Simulation summary

According to r2SCAN+rVV10, a Nb atom (in Cl2Nb; bonded to 2 Cl, and to 4 W of the surface) of reacted NbCl5 (split into Cl2Nb (on W) and 3 × Cl (on W)) on adsorbate-free W(110) (surface coverage 0.88 nm⁻²) (remark: other products may be lower) has a distance from Nb to its nearest bonded Cl neighbour of 2.39 Å, a distance from Nb to its farthest bonded Cl neighbor of 2.42 Å, a shortest adsorbate–surface Nb–W distance of 2.61 Å, a distance from Nb to the farthest surface W atom bonded to it of 2.99 Å and a Δz above the uppermost heavy atom of the adsorbate-free surface of 2.1 Å.